{"formula": "Sn2ClF5", "sg": "I4mm, no. 107", "xc": "LDA", "mean atomic volume [Å3/atom]": 21.2}
{"formula": "ZnBa2F6", "sg": "P-3m1, no. 164", "case": "-1.5% uniaxial strain along [0001]", "xc": "PBEsol", "remark": "without LO-TO splitting", "highest phonon wavenumber at q = 0 (without LO–TO splitting) [cm-1]": 446}